GaIn5Te2Se4, two-dimensional crystal
functional: revPBE
remark: doubtful
ionization potential: 5.3 eV

GeBiInTe4, two-dimensional crystal
functional: MS2
remark: doubtful
ionization potential: 5.2 eV